| Compound | Case | Method | Remark | Result |
|---|---|---|---|---|
| slab model of the monoclinic ZrO₂ (1̄11) surface (P21/c, free-standing, 5 cation layers) | exchange of one O for 2 F on both faces, 2 per face per 44 Å² cell | one-shot HSE06 on r²SCAN+rVV10 orbitals and geometries | not checked against measurements; the k-mesh can miss a band edge | ionization energy (IE) on the side with the higher vacuum energy 9.81 eV; ionization energy (IE) on the side with the lower vacuum energy 9.02 eV; electron affinity (EA) at the higher-vacuum-level face 4.38 eV; electron affinity relative to the lower of the film's two vacuum levels 3.59 eV; calculated energy gap (counting any surface states) 5.4 eV |
| substrate-free Hf₀.₅Zr₀.₅O₂ film 4 cation layers thick, cut parallel to the (110) plane of the tetragonal P42/nmc crystal | indexed on a 3.6 × 3.6 × 5.2 Å cell, Hf and Zr in alternate planes, in-plane lattice relaxed, with areas as cut, bare, held to its symmetry | r²SCAN+rVV10 | the same calculation in HSE06 missed its lab check; keeps its phase only while its symmetry is held; the k-mesh can miss a band edge | mean bulk-based ionization potential (IP) of the top and bottom surfaces 8.38 eV |
| a free-standing (110) film of 10 cation layers cut from monoclinic (P21/c) HfO2 | bare | r²SCAN+rVV10 | the same calculation in HSE06 missed its lab check; the k-mesh can miss a band edge | mean bulk-based ionization potential (IP) of the top and bottom surfaces 6.21 eV |